Simulation summary

Mg3Y3Rh2Zn (P-62m) by PBEsol → volume 20.6 Å³/atom
rhombohedral RbCrSe2 (No. 160) by LDA → volume 23.2 Å³/atom
trigonal ordered In0.5Al1.5NP (No. 156) by PET-MAD-S 1.6 (machine-learned potential) → volume 15.9 Å³/atom
orthorhombic SmRh2Si2 (No. 69) by r2SCAN → volume 17.0 Å³/atom
monoclinic ordered ZrIrAl1.5Ga0.5 (No. 8) by SevenNet-l3i5 (machine-learned potential) → volume 17.1 Å³/atom
tetragonal Ti4FeNi (No. 123) by r2SCAN+rVV10 → volume 14.1 Å³/atom
La2Pd3Pt9Sb2 (I4/mmm) by r2SCAN → volume 17.6 Å³/atom
cubic VRhSb (No. 216) by SevenNet-0 (machine-learned potential) → volume 18.7 Å³/atom
hexagonal Mg3In (No. 194) by SevenNet-0 (machine-learned potential) → volume 22.9 Å³/atom
TeSe2 (R-3m) by PET-OMat-S+D3(BJ) (machine-learned potential) → volume 27.1 Å³/atom
orthorhombic SrLa5Ag6 (No. 65) by r2SCAN → volume 28.0 Å³/atom
orthorhombic ordered In0.6Al0.4As0.8Sb0.2 (No. 44) by PET-OMAD-S (machine-learned potential) → volume 27.2 Å³/atom
monoclinic ordered Ba0.75Sr0.25CaSn (No. 6) by r2SCAN → volume 37.4 Å³/atom
orthorhombic ordered Na0.5Li0.5BC (No. 25) by AM05 → volume 8.7 Å³/atom
monoclinic Sc2SbAsS6 (No. 6) by rVV10 → volume 23.0 Å³/atom
Zr2N2O (I4/mmm) by HSE06 → volume 17.6 Å³/atom
tetragonal Rh2ZnPdBi8 (No. 139) by r2SCAN-L → volume 26.5 Å³/atom
tetragonal Mn11FePt4Pd2Ni2 (No. 107) by r2SCAN (remark: doubtful: it relaxed to a cell whose proportions differ from the given one's by over 8%) → volume 14.4 Å³/atom
cubic In2Ir2O7 (No. 227) by r2SCAN → volume 11.4 Å³/atom
rhombohedral Ta6Al7 (No. 166) by r2SCAN → volume 16.1 Å³/atom
monoclinic ZrSn4S2Se8 (No. 8) by SevenNet-0+D3(BJ) (machine-learned potential) → volume 24.5 Å³/atom
rhombohedral ordered Sr3Si0.5Ge0.5N3 (No. 146) by PBEsol → volume 18.3 Å³/atom
Au2Rh2Ge2Se5S3 (Cm) by HSE06 → volume 20.2 Å³/atom
hexagonal Zr2BTe (No. 194) by PBEsol → volume 18.7 Å³/atom